First-principles data

Compound & System & Method & Remark & log base 10 of the per-second reaction rate constant of the adsorbed species at 25 °C & log base 10 of the per-second reaction rate constant of the adsorbed species at 250 °C & log base 10 of the per-second reaction rate constant of the adsorbed species at 600 °C \\
\hline
hydroxylated α-cristobalite SiO₂(101) (4.9 OH/nm², single silanols) & etch step (*O)3Si(CH3) + H2O(g) → (*O)2Si(CH3)(OH) + *OH (H2O breaking the Si-O back bond), cell area 1.63 nm² & transition-state theory on r2SCAN+rVV10 & this method missed its lab check on barriers & -21.3 & -6.9 & 0.8 \\
β-Si3N4(0001) with 6.0 NH2 and 6.0 NH per nm² & etch step (*N)2(*NH)Si(OH) + H2O(g) + H2O(g) → (*N)(*NH)Si(OH)2 + *NH + H2O(g) (H2O breaking the Si-N back bond (to *N), with a second H2O as the proton's relay), 1.50 nm² cell & transition-state theory on HSE06-D3(BJ)//r2SCAN+rVV10 with a CCSD(T) cluster correction & r2SCAN+rVV10 missed its lab check on barriers; a lower path may exist & -25.4 & -9.6 & -1.1 \\